| Compound | Symmetry | System | Method | Result |
|---|---|---|---|---|
| Fe-Re compound Fe7Re6 | R-3m, #166 | - | PET-OMat-S (machine-learned potential) | E_f -0.05 eV/atom |
| lanthanum tin lead oxide La4SnPbO10 | P2/m, #10 | +1.5% uniaxial strain parallel to [010] | DFT (r2SCAN) | volume per atom 14.0 Å³/atom |
| Lu2RuIr | Fm-3m | on the lattice of Sc2RuIr | DFT (r2SCAN) | compression modulus 237 GPa |
| VMoS3Se | P3m1, #156 | - | r2SCAN+D3(BJ) | E_f -1.00 eV/atom |